Calculated properties

crystal & symmetry & case & functional & remark & result \\
\hline
MgO & Fm-3m & As migration by the interstitial mechanism, path: the lowest for long-range travel, charge -1 & r2SCAN meta-GGA & a rival form or path lies close; it may have changed its form; not checked against measurements & migration barrier at -2% biaxial strain in the (001) plane in the most favourable orientation 0.854 eV; migration barrier at +2% biaxial strain in the (001) plane in the most favourable orientation 0.709 eV \\
diamond cubic silicon & - & vacancy-mediated B diffusion on the Si sublattice, path: the lowest for long-range travel, charge 0 & r2SCAN meta-GGA & a rival form or path lies close; it may have changed its form; this method missed its lab check & migration barrier at -2% biaxial strain in the (001) plane in the most favourable orientation 2.489 eV \\
zinc-blende ZnS & F-43m & Cl migration by the vacancy mechanism, path: the lowest for long-range travel, on S's site, paired with a vacancy of S, charge +1 & r2SCAN meta-GGA & a rival form or path lies close; it may have changed its form; not checked against measurements & migration barrier at -2% biaxial strain in the (001) plane in the most favourable orientation 2.884 eV \\